formula	space group	case	theory	remark	result
one In adatom at the A step of Pd(111), the step with a square microfacet	-	-	transition-state theory on RPBE with PBEsol's prefactor	the same calculation in r2SCAN+rVV10 missed its lab check on barriers; the slab's magnetism may be an artefact; the prefactor is assumed, and may be tenfold off	push-out rate per path for descending the step at 25 °C 64000 s⁻¹; push-out rate per path for descending the step at 100 °C 1.9e+06 s⁻¹; push-out rate per path for descending the step at 250 °C 9.4e+07 s⁻¹; push-out rate per path for descending the step at 400 °C 8e+08 s⁻¹
cubic ordered ZnSe0.25S0.75	#215	B interstitial (B_i), ordered alloy	HSE06	a lower state may be missing; a further charge may be stable; this method missed its lab check	highest stable charge q 3 e; lower end of the stable charge-state range -1 e
bare β-Si3N4(0001)	-	Zr atom (bonded to 3 N and C, and to 3 N of the surface) of intact adsorbed ZrCp(NMe2)3, coverage 0.67 per nm²	r2SCAN on r2SCAN+rVV10 geometries	the surface is metastable, as it has a lower form; partly dissociated, with a bond stretched by over 18%; less sure, as electrons probably drifted into a level that the hole pulls down	Bader charge of Zr with the core hole (hole charge included) 2.22 e; Bader electrons gained by the adsorbate upon core-hole creation (overestimates the charge transfer) 0.57
dissociation of adsorbed AlCl3 into adsorbed AlCl2 and Cl on Al/Rh-terminated RhAl(110) at a preadsorbed Rh coverage of 15.8 nm⁻²	-	A = 1.01 nm²	harmonic transition-state theory on r2SCAN+rVV10//rev-vdW-DF2	the same calculation in rev-vdW-DF2 missed its lab check on clean surfaces' barriers; an adsorbed state may be short-lived; may be too fast, as any rise to the separated fragments isn't counted	log10 of the forward rate coefficient in s⁻¹ at 200 °C 11.3; log10 of the forward rate coefficient in s⁻¹ at 300 °C 11.6; log10 of the forward rate coefficient in s⁻¹ at 400 °C 11.7
gas-phase dissociative ionization e⁻ + B(NMe2) → B + NMe2⁺ (rearranged) + 2 e⁻	-	-	r2SCAN-D4//ωB97X-D3(BJ)	not checked against measurements	thermodynamic threshold (T = 0 K) 10.96 eV
C2 adsorbate on the CoAl(110) slab with mixed Al–Co termination and a pre-existing adlayer of 6.6 AlCl units per nm²	-	A = 0.91 nm²	rev-vdW-DF2	this method missed its lab check on clean surfaces; the program warned about an electronic state	ΔE_ads relative to the clean surface (positive = weaker adsorption) 0.18 eV
Ruddlesden-Popper phase Sr4Ti3O10 with 2 Pb substituted for Sr in a cell of 2 formula units	-	lowest-energy arrangement among those sampled, no residual stress, space group P-1, a ≤ b on the ideal Ruddlesden-Popper lattice	LDA	not checked against measurements	unit cell parameter a 3.847 Å; lattice parameter b 3.868 Å; c 27.975 Å; V_f.u. 208.04 Å3; average cation–anion–cation bond angle between linked octahedra 171.2 deg; maximum absolute deviation of the lattice angles α, β, γ from 90° 1.5 deg
chlorinated monoclinic HfO2(-111), with 9.2 Cl per nm²	-	reaction Hf(NH2)3* + Cl* + NH3(g) → Hf(NH2)4* + HCl(g) at a top Hf atom (originally bonded to 4 O and 3 Cl), 1.31 nm² cell	rev-vdW-DF2//r2SCAN+rVV10	not checked against measurements; includes the strain of a crowded layer; may include a rearrangement of the surface	reaction energy of the ligand's uptake 0.59 eV
amorphous-phase GeSe2	-	reaction Se-Se + CH3OH → Se-OCH3 + H-Se of one molecule with one Se-Se bond, at one 2.36 Å bond picked for a low transition state, with the attacked Se bonded to 1 Ge and 1 Se, and the leaving Se to 1 Se and 1 Ge at an angle of 101° to the bond	PBE0-D3(BJ) on r2SCAN+rVV10 geometries	a learned potential made the glass; a higher saddle may lie on the way	theoretical electronic gap of the cell at k = 0 in the transition state (TS) 2.30 eV
attack by two HF(aq) on the SiN_x model cluster Si(NHSiH3)2(NH2)-NH2 with rupture of the Si–N bond	-	3 additional explicit water molecules, 1 M preassociated etchant, associative pathway	r2SCAN-D4/SMD//B3LYP-D4	this method missed its lab check	product-complex free energy at 25 °C, referenced to the free reactants -112.8 kJ/mol
I* on Si-terminated CoSi2(111) with CO* preadsorbed at a coverage of 3.6 nm⁻²	-	A = 1.12 nm²	rev-vdW-DF2	-	shortest adsorbate-to-substrate I–Co bond distance 2.71 Å; shortest adsorbate-to-substrate I–Si bond distance 2.72 Å
amorphous Ga-Zn oxide (Ga:Zn = 1:5)	-	O atom (bonded to 3 Zn; to 1 Ga and 3 Zn without the defect; 1.56 Å from the defect) at interstitial H (charge +1; as a hydroxyl; nearest metals Zn at 2.4 Å, Zn at 2.5 Å, Zn at 2.5 Å, Zn at 2.6 Å and Zn at 2.8 Å)	r2SCAN	such values missed their lab check; a learned potential made the glass; includes a lasting rearrangement of the glass	C_Q(¹⁷O) 3.56 MHz; quadrupole asymmetry parameter η 0.33
cubic SiC	#216	biaxial tension, ε_xx = ε_yy, σ_zz = 0, z ⊥ (100)	RPBE	-	average in-plane true stress at 0.8% biaxial strain 3.26 GPa; average in-plane true stress at 2% biaxial strain 7.83 GPa; average in-plane true stress at 4% biaxial strain 14.7 GPa; average in-plane true stress at 6% biaxial strain 20.6 GPa; average in-plane true stress at 8% biaxial strain 25.9 GPa; average in-plane true stress at 10% biaxial strain 30.5 GPa
otherwise uncovered (110) surface of AlSb	-	reaction AsH3(g) + CH3* → AsH2* + CH4(g) (exchange with a surface group; the molecule's H atom bonds to the surface group's C atom, and the rest of the molecule stays on the surface) at a surface Al atom, co-adsorbed H on an adjacent Sb, slab supercell with 1.61 nm² surface area per side	HSE06-D3(BJ)//r2SCAN+rVV10	not checked against measurements	E_a from the adsorbed state 1.03 eV; relative energy of the transition state (zero = separated reactants) -0.07 eV; activation energy of the reverse reaction starting from the adsorbed products 1.14 eV
Ru(CH3CH(CH2)CH3)Cl(CO)3/RuAl(110) (Al/Ru-terminated)	-	-	rev-vdW-DF2	a ligand is bound by another atom than usual	maximum Ru-C bond length within the adsorbate 2.14 Å; max. C-C bond length (adsorbate) 1.54 Å; r(Ru–O) within the adsorbate 2.29 Å; r(C–O) within the adsorbate 1.24 Å; r(Ru–Cl) within the adsorbate 2.60 Å
isolated slab with 8 metal-atom layers built from bulk ferroelectric Pca21 ZrO2 in the (101) orientation	-	c-axis polarization, 37 Å² cell, 4 H2O added to each surface, 1 H⁺ relocated from the positively poled to the negatively poled surface	r2SCAN+rVV10	not checked against measurements; some molecules are loosely bound and turn easily; sensitive to the arrangement of H	vacuum level step across the film (positive-polarization side minus negative-polarization side) 1.16 eV
amorphous In-Zn oxide (In:Zn = 1:2)	-	Zn atom (neighbours O at 1.99, 1.99, 1.99 and 2.07 Å; H at 1.78 Å; nearest metal Zn at 2.93 Å; 1.78 Å from the defect) at an O vacancy with one H 2.9 Å away (charge -1; as H on metal; the missing O was bonded to 1 In and 3 Zn; the metals nearest to the vacant site are Zn at 1.5 Å, Zn at 1.6 Å, Zn at 1.9 Å, In at 2.7 Å and In at 2.9 Å)	LAK ΔSCF on r2SCAN geometries	not checked against measurements; a learned potential made the glass; metals trap two of the electrons, and in HSE06 such forms are almost never as stable as charge +1; without the cell's charged background, about 0.2 eV higher per unit of positive charge	zinc 2p core-level binding energy minus its mean value in the film without defects -0.17 eV
α-Al2O3	R-3c	C on O's site next to Y on Al's site, charge -1, spin 1/2, about C1 symmetry, nucleus: Y with 5 O at 2.07 to 2.29 Å and 1 C at 2.20 Å, part of the defect, 2.2 Å from the atom with the most spin	r2SCAN on HSE06 geometries	the isotropic part lacks core polarization	isotropic HFCC of ⁸⁹Y -92.7 MHz; ⁸⁹Y uniaxial hyperfine constant (A∥ − a_iso)/2 -11.5 MHz
tetragonal Ti2N	#136	vacancy-assisted Hf migration, substitutional on the Ti site, paired with V_Ti	r2SCAN	-	m_Hf, lowest-energy state 0 μ_B; ground-state relaxation volume 2.0 Å3; shortest Hf-N distance in the lowest-energy state 2.13 Å
hexagonal La2O3	#164	complex formed by Hf incorporated on the La sublattice and interstitial O (Hf_La–O_i), charge state -1, pseudo-C3v symmetry lowered to C3	RPBE at r2SCAN's lattice	the structure may be metastable in r2SCAN	length of the defect's O-Hf bond 1.949 Å
Si0.5Ge0.5(100)-(2×1), with one Cl on each dimer atom	-	one impact of a neutral 25 eV Ne atom, incident along the normal, aimed at a point 0.1 Å from the highest Si atom, on a line that passes 0.64 Å from Cl 1.9 Å above the top and 0.10 Å from Si at the top, slab at 0 K, depths below the host's highest atom, negative above it	r2SCAN molecular dynamics	one trajectory, not a mean	substrate kinetic energy E_k at 29.4 fs 14.47 eV; substrate kinetic energy E_k at 38.6 fs 14.81 eV; substrate kinetic energy E_k at 64.1 fs 13.88 eV; substrate kinetic energy E_k at 87.1 fs 12.05 eV; substrate kinetic energy E_k at 99 fs 11.96 eV; substrate kinetic energy E_k at 122.6 fs 5.93 eV
GaAs	F-43m	N on As's site at the extrinsic stacking fault on (111), charge 0	PBEsol on rescaled r2SCAN geometries (VASP)	not checked against measurements	E_seg at the site nearest the fault plane, negative for binding 0.018 eV; segregation energy on the site near the fault that is lowest in r2SCAN but not in this method, negative if bound 0.010 eV
rutile MgF2	#136	Pt interstitial (Pt_i)	DD-RSH-CAM	a lower state may be missing; this method missed its lab check on levels	emission bandwidth at 300 K for hole capture by a center of charge +1 1.03 eV
OH-terminated amorphous InGaZnO4 (6.9 OH nm⁻²)	-	band of the Si-H stretch of SiH2 bonded to two O (2 modes per cell) at the reacting site after the step O-SiH2(NHtBu)* + H2O → O-SiH2(OH)* + tBuNH2 (earlier: SiH2(NHtBu)2 binds at O-H and loses NHtBu as tBuNH2), simulation cell of 1.2 nm²	rev-vdW-DF2	one small patch, and a learned potential made the glass; the product may have lower forms	mean bond distance of the stretching bonds 1.491 Å
CoCl2(10-14) with an extra CoCl2 formula unit	-	reaction Co* + 2 Cl* + 2 N2H4(g) → CoCl2(N2H4)2(g) at the added Co atom (originally bonded to 4 Cl), cell area 1.49 nm²	HSE06-D3(BJ)//r2SCAN+rVV10	not checked against measurements; another spin state is close in energy	overall reaction energy per atom removed -1.08 eV
non-crystalline In–Ga–Zn oxide with [In]:[Ga]:[Zn] = 1:2:1	-	Ga atom (bonded to 4 O at 1.81 to 1.91 Å), quenched, defect-free, sample ID 6	r2SCAN with semicore states	such values missed their lab check; a learned potential made the glass	⁷¹Ga quadrupolar coupling constant C_Q 20.1 MHz
RhCl(PF3)2* dissociation into RhCl(PF3)* and PF3* on Al-precovered Rh(211) (5.6 Al/nm²)	-	A = 1.78 nm²	rev-vdW-DF2	-	length of the breaking Rh-P bond in the transition state 2.46 Å; imaginary frequency of the transition state (magnitude, rigid slab) 86 1/cm; q_Bader(ads) at the TS -1.38 e; ZPE correction to the forward barrier -0.03 eV
bixbyite Y2O3	-	Fe incorporated on the Y sublattice (Fe_Y), charge 0, spin 5/2, on the Y site with 6 O at a mean 2.28 Å, about S6 symmetry, nucleus: O with 1 Fe at 2.13 Å and 3 Y at 2.27 to 2.32 Å, 2.13 Å from the atom with the most spin, mean of 6 alike	PBEsol on HSE06 geometries	-	isotropic ¹⁷O hyperfine constant A_iso -9.00 MHz; ¹⁷O dipolar hyperfine coupling T (A∥ = a_iso + 2T) -2.12 MHz; ¹⁷O quadrupole coupling constant -2.14 MHz; spin density integrated over the atom's Voronoi cell 0.135 electrons
dicobalt hexacarbonyl tert-butylacetylene adsorbed on bare Si(100), with buckled dimers (p(2×2))	-	molecular adsorption, coverage 0.42 nm⁻²	r2SCAN+rVV10	partly dissociated, with a bond stretched by over 18%	adsorbate-induced shift of the vacuum level -0.01 eV
a-Si2N2O (1.7 NH2 nm⁻², 3.4 OH nm⁻², 3.4 NH nm⁻²)	-	etch step (*N)(*O)2Si(NH2) + HF(g) + HF(g) → (*N)(*O)2SiF + HF(g) + NH3(g) (HF replacing NH2, with a second HF as the proton's relay), reacting Si: initial d(Si-O) = 1.63, 1.64 Å, d(Si-N) = 1.71, 1.72 Å, 1.71 Å bond broken, 1.18 nm² supercell	r2SCAN+rVV10	its edge-sharing tetrahedra may be unusually reactive; one patch of a glass that a learned potential made; one site of one small amorphous model; the surface is metastable, as it has a lower form	equilibrium length of the product's new Si-F bond 1.59 Å
interstitial H defect in the near-interface region of a HfO2/SiO2/Si0.75Ge0.25(001) stack with the Si0.75Ge0.25 strained to match Si	-	1.4 Å into the amorphous SiO2 from interface 4, the lower (001) face of Si0.75Ge0.25 against SiO2, bonded to 1 Si at charge +1, bonded to 1 Si at charge -1	HSE06	one site in one model; its rebonding leaves an atom further out short of a bond; this method missed its lab check	isotropic hyperfine coupling constant A_iso of the 73Ge nucleus with the most spin density, charge state 0 -104.6 MHz
the reaction SiH2CH3* → CH3* + SiH2* on Pt(111)	-	-	harmonic transition-state theory on rev-vdW-DF2	this method missed its lab check on barriers; the path may rise further; only an estimate, as no saddle converged; further bonds break past the saddle	log10 of the forward rate coefficient in s⁻¹ at 200 °C 11.9; log10 of the forward rate coefficient in s⁻¹ at 300 °C 11.9; log10 of the forward rate coefficient in s⁻¹ at 400 °C 11.9; log10 k_b (s⁻¹ per site, unit coverages) at 300 °C 7.2